r2SCAN+D4 run on ordered Na3InAs1.5P0.5 (Cm) finished: cell volume per atom = 25 Å³/atom